Calculated properties

r2SCAN gives TaNbNiAl in F-43m, No. 216 (on the lattice of TaMoNiAl) a mean distance to the closest neighbouring atom of 2.672 angstrom and a mean distance d_avg of the 8 nearest atoms from the Nb site of 2.672 angstrom.

r2SCAN+D3(BJ) predicts that Nb2MoWS6Se2 in P1 (-3% biaxial strain in the (001) plane, other dimensions held) has a mean distance to the closest neighbouring atom of 2.424 angstrom, a shortest Nb–neighbor distance in the first coordination shell of 2.423 angstrom and a first-shell Nb bond distance (max.) of 2.590 angstrom.